First-principles data

| formula | space group | system | theory | remark | quadrupole coupling eQVzz/h of ⁸⁷Sr [MHz] | field-gradient asymmetry η |
|---|---|---|---|---|---|---|
| tetragonal SrTiO₃ | I4/mcm, no. 140 | vacancy–Mg defect pair (VO–MgTi), charge +1, spin 1/2, on the O site with 4 Sr and 2 Ti at a mean 2.49 Å, about C1 symmetry, nucleus: Sr with 12 O at 2.63 to 2.93 Å, 2.89 Å from the atom with the most spin | hybrid DFT (HSE06) | this charge is never the stable one; some of the distortion may be the host's own; the sign means little, as η is near 1 | 21.6 | 0.92 |